Simulation summary

Crystal, Symmetry, Case, Theory, Result
β-CuCl (11-20), -, 9.3 Å film, GGA-PBEsol, mean distance to the nearest neighbour 2.247 Å; distance between the film's outermost nuclei 7.663 Å; shortest distance between two atoms 2.230 Å
ordered Mg₀.₂₅Zn₀.₇₅O (010), Cm, 6.5 Å film, GGA-PBEsol, mean distance to the nearest neighbour 1.900 Å; distance between the film's outermost nuclei 4.997 Å; shortest distance between two atoms 1.857 Å
Hf₂ZrCN₂ (010), Imm2, 9.2 Å film, GGA-PBE, mean distance to the nearest neighbour 2.197 Å; distance between the film's outermost nuclei 6.982 Å; shortest distance between two atoms 2.101 Å
Sn2AsPCl2, Pm, "sheet, 1 layer", r2SCAN+D3(BJ), mean distance to the nearest neighbour 2.403 Å; height between the outermost atoms 3.531 Å; lattice constant a 3.997 Å; lattice constant b 6.916 Å
NbZrS2Te2, P2/m, "sheet, 2 layers", r2SCAN+D3(BJ), mean distance to the nearest neighbour 2.605 Å; height between the outermost atoms 10.32 Å; mean spacing of the layers 6.492 Å
RuPt (11-20), P-6m2, 9.6 Å film, r²SCAN, mean distance to the nearest neighbour 2.599 Å; distance between the film's outermost nuclei 8.133 Å; shortest distance between two atoms 2.483 Å
LuRuB4, Pbam, "(010) surface, 17.1 Å film", GGA-PBE, mean distance to the nearest neighbour 1.956 Å; distance between the film's outermost nuclei 15.58 Å; shortest distance between two atoms 1.710 Å
ZrMoN₂ (11-20), P-6m2, 8.8 Å film, GGA-PBEsol, mean distance to the nearest neighbour 2.107 Å; distance between the film's outermost nuclei 7.585 Å; shortest distance between two atoms 1.989 Å
ordered In₀.₅Ga₀.₅Bi (11-20), R-3m, 6.4 Å film, GGA-PBE, mean distance to the nearest neighbour 2.934 Å; distance between the film's outermost nuclei 4.832 Å; shortest distance between two atoms 2.885 Å
ordered In₀.₅Ga₀.₅N (010), Pmc2₁, 11.8 Å film, GGA-PBE, mean distance to the nearest neighbour 2.001 Å; distance between the film's outermost nuclei 9.684 Å; shortest distance between two atoms 1.954 Å
Sn2PbSeTe2, P3m1, "(11-20) surface, 8.8 Å film", GGA-PBEsol, mean distance to the nearest neighbour 2.886 Å; distance between the film's outermost nuclei 6.875 Å; shortest distance between two atoms 2.757 Å
ordered Ta₀.₅Nb₀.₅Ru (110), P4/mmm, 4.3 Å film, GGA-PBE, mean distance to the nearest neighbour 2.617 Å; distance between the film's outermost nuclei 2.143 Å; shortest distance between two atoms 2.607 Å
Ni3Sn, P63/mmc, "(0001) surface, 4.2 Å film", GGA-PBEsol, mean distance to the nearest neighbour 2.471 Å; distance between the film's outermost nuclei 2.574 Å; shortest distance between two atoms 2.416 Å
ZrNBr, R-3m, "atomically thin sheet, 3 layers", PBE+D3(BJ), mean distance to the nearest neighbour 2.390 Å; height between the outermost atoms 26.05 Å; mean spacing of the layers 9.743 Å
Ru, -, "(001) thin film, about 9 Å thick, with Pt for the outermost Ru", GGA-PBEsol, mean distance to the nearest neighbour 2.661 Å; height between the outermost atoms 7.534 Å; distance from a replaced site to the nearest atom of the rest of the film 2.672 Å
AsSbSeTe₂, R3m, "atomically thin sheet, 1 layer", PBE+D3(BJ), mean distance to the nearest neighbour 2.880 Å; height between the outermost atoms 6.846 Å; lattice constant a 4.043 Å